Simulation summary

low-density a-InGaZnO₄ model with ρ = 5.24 g·cm⁻³, In atom (neighbours O at 2.05, 2.08, 2.14, 2.15 and 2.18 Å; nearest metal Zn at 3.03 Å; 5.15 Å from the defect) at an O vacancy holding one H (charge 0; as H on metal; the missing O was bonded to 1 Ga and 2 Zn; nearest metals Ga at 1.7 Å, Zn at 1.8 Å, Zn at 1.8 Å, In at 3.1 Å and Zn at 3.5 Å) | LAK on r²SCAN geometries (remark: a learned potential made the glass; it may ionize in a larger cell; this form is never the stable one in HSE06) | net s spin on the atom (in its PAW sphere) 0.003 electrons | net p spin on the atom (in its PAW sphere) 0.002 electrons | net d spin on the atom (in its PAW sphere) 0.001 electrons